Simulation summary

Task: estimate the vdW-DF-cx result for YTaO4 in I41md.
Answer: hole mass (harmonic mean over directions) 2.041 m_e

Task: estimate the MS-PBEl result for CdBiS2Cl in C2/m.
Answer: hole mass (harmonic mean over directions) 0.923 m_e

Task: estimate the HSE06 result for CdBe2Se2S in Cc.
Answer: hole mass (harmonic mean over directions) 0.467 m_e and energy of mixing from CdBe2S3 and CdBe2Se3 in the Cc structure 7.024 meV/atom

Q: What does SCAN+rVV10 give for HfNAt in Pmmn?
A: The hole mass (harmonic mean over directions) is 0.280 m_e.

Q: What does r²SCAN give for TlHfSe2Cl in P21/m?
A: The hole mass (harmonic mean over directions) is 0.807 m_e.

Task: estimate the r²SCAN result for Cs3Rb2AuBi2 in R-3m (remark: doubtful).
Answer: hole mass (harmonic mean over directions) 1.014 m_e

Task: estimate the PBEsol result for SrMn2F6 in P-31m (remark: doubtful).
Answer: hole mass (harmonic mean over directions) 5.489 m_e

Task: estimate the rVV10 result for an ultrathin sheet of InSbS in C2/m (2 monolayers).
Answer: hole mass (harmonic mean over directions) 0.614 m_e

Task: estimate the r²SCAN+D4+SOC result for an ultrathin sheet of InGa3Se3S in Pm (2 monolayers).
Answer: hole mass (harmonic mean over directions) 4.706 m_e

Q: What does TASK give for Sr2Pb4I5Br7 in Pm?
A: The hole mass (harmonic mean over directions) is 1.750 m_e.

Task: estimate the MN15-L result for SnGeS2Se2 in P222.
Answer: hole mass (harmonic mean over directions) 3.382 m_e

Q: What does r²SCAN give for Sn3SiSeO7 in C2?
A: The hole mass (harmonic mean over directions) is 1.532 m_e.

Task: estimate the r²SCAN result for Sr2MoWO8 in I-4m2 (remark: doubtful).
Answer: hole mass (harmonic mean over directions) 8.258 m_e

Task: estimate the HSEsol result for TiP2O6F2 in P-3 (remark: doubtful).
Answer: hole mass (harmonic mean over directions) 8.560 m_e

Q: What does PBEsol give for TiO2 (titanium dioxide) in C2/c (remark: doubtful)?
A: The hole mass (harmonic mean over directions) is 2.365 m_e.
As measured, TiO2 (anatase, I41/amd) has a hole mass of 0.8 m_e (298 K).

Task: estimate the LDA result for SnZrBr6 in C2/m (remark: doubtful).
Answer: hole mass (harmonic mean over directions) 0.407 m_e

Task: estimate the PBEsol result for K2TeI3Br in Fmm2.
Answer: hole mass (harmonic mean over directions) 2.329 m_e, shear modulus (Hill average) 4.89 GPa, Young's modulus (Hill average) 12.54 GPa, highest zone-centre vibration of the computed cell 152.2 cm⁻¹, energy of mixing from K2TeI4 and K2TeBr4 in the I4/mmm structure 4.831 meV/atom and Poisson's ratio (Hill average) 0.282

Q: What does r²SCAN give for Ca3Bi3As2PSe3 in Cm?
A: The hole mass (harmonic mean over directions) is 0.468 m_e, the shear modulus (Hill average) is 34.18 GPa, the Young's modulus (Hill average) is 84.65 GPa, the Poisson's ratio (Hill average) is 0.238, the longitudinal speed of sound in a polycrystal is 4.069 km/s and the transverse speed of sound in a polycrystal is 2.385 km/s.

Q: What does r²SCAN give for FrAgSnCl5F in P1 (remark: doubtful)?
A: The hole mass (harmonic mean over directions) is 7.591 m_e.

Task: estimate the r²SCAN result for Cd2HgS2Se in Cmc21.
Answer: hole mass (harmonic mean over directions) 0.250 m_e

Task: estimate the r²SCAN result for Sn3CSi12 in Fmm2 (remark: doubtful).
Answer: hole mass (harmonic mean over directions) 0.235 m_e

Task: estimate the PBEsol result for LaY2Ga3N6 in C2 (remark: doubtful).
Answer: hole mass (harmonic mean over directions) 1.734 m_e

Task: estimate the r²SCAN+D3(BJ) result for an ultrathin sheet of H3CdSI3 in P1 (4 monolayers).
Answer: hole mass (harmonic mean over directions) 1.506 m_e

Task: estimate the r²SCAN result for MgGaAlS3Te in P1 (remark: doubtful).
Answer: hole mass (harmonic mean over directions) 1.369 m_e

Task: estimate the optB88-vdW result for Y2CI2 in P-3m1.
Answer: hole mass (harmonic mean over directions) 0.471 m_e

Q: What does LDA give for Sr3AsSb in Pmmn?
A: The hole mass (harmonic mean over directions) is 0.841 m_e.

Task: estimate the PBEsol result for Nb2Ir2GaSb in I-42d (remark: doubtful: the gap is so narrow that the bands may be inverted).
Answer: hole mass (harmonic mean over directions) 0.358 m_e

Q: What does r²SCAN give for Rb5Cl4I in I4/mmm?
A: The hole mass (harmonic mean over directions) is 1.113 m_e.

Q: What does PBEsol give for Ca2Pb4Se3S3 in Pmmm?
A: The hole mass (harmonic mean over directions) is 0.248 m_e and the median energy of the optical transitions is 3.389 eV.

Q: What does r²SCAN give for SbVO4 in Pbcn (remark: doubtful: two programs disagree under PBEsol)?
A: The hole mass (harmonic mean over directions) is 1.075 m_e.

Task: estimate the LDA result for BaCa3Sb2O in I4mm.
Answer: hole mass (harmonic mean over directions) 0.181 m_e, shear modulus (Hill average) 28.16 GPa, Young's modulus (Hill average) 70.16 GPa, elastic constant C11 100.4 GPa, elastic constant C12 33.45 GPa and elastic constant C13 28.06 GPa

Q: What does r²SCAN+D3(BJ) give for an ultrathin sheet of BiSbSeTe2 in Cm (1-layer)?
A: The hole mass (harmonic mean over directions) is 0.445 m_e.